First-principles data

1. Lu2BiO2 (I4/mmm): GGA-PBEsol computed E_gap 0.00 eV [measured: band gap = 0 eV (ThCr2Si2 type, a metal, no gap)]
2. Ag2ScInS4 (P2221, orthorhombic), superlattice with a 2 + 2 repeat: GGA-PBEsol volume 23.5 Å³/atom
3. chalcopyrite AgInS2 (I-42d): r²SCAN formation enthalpy -0.58 eV/atom
4. U2SbAsSe2 (P21/m, monoclinic), superlattice with a 2 + 2 repeat: GGA-PBEsol average DOS within approximately ±0.4 eV of the Fermi level 1.833 states/eV per atom, spin polarization near the Fermi level 81.28 %, highest spin moment of any atom 2.119 Bohr magnetons
5. USTe (P4/nmm, tetragonal): r²SCAN average DOS within approximately ±0.4 eV of the Fermi level 1.013 states/eV per atom, spin polarization near the Fermi level 93.12 %, highest spin moment of any atom 2.176 Bohr magnetons
6. PdPtSe4 (P21/c, monoclinic), superlattice with a 1 + 1 repeat: PBEsol+DMFT computed E_gap 0.00 eV
7. Sc2AgMg (Cmcm): AM05 average DOS within approximately ±0.4 eV of the Fermi level 1.025 states/eV per atom
8. La2FeRuAl6 (P4/mmm), 1 + 1 superlattice: MACE-MPA-0 (machine-learned potential) polycrystalline shear modulus in the Voigt-Reuss-Hill approximation 51.32 GPa, polycrystalline Young's modulus (Hill) 129.1 GPa, Poisson's ratio (Voigt–Reuss–Hill average) 0.257, longitudinal sound speed in the polycrystalline material 5.662 km/s, shear sound speed (polycrystalline) 3.236 km/s, θD from the mean sound velocity 393.0 K